First-principles data

[r2SCAN] hafnium titanium gallium carbide (HfTiGaC) in P-3m1, no. 164: ΔEf = -0.82 eV atom⁻¹
[r2SCAN] CdRb2P2O7 in P21/c, no. 14: ΔEf = -2.32 eV atom⁻¹
[r2SCAN] yttrium palladium gold germanide (Y2PdAu3Ge4) in P-4m2, no. 115: ΔEf = -0.57 eV atom⁻¹
[r2SCAN] Fr3NaO8 in I-42m, no. 121: ΔEf = -0.84 eV atom⁻¹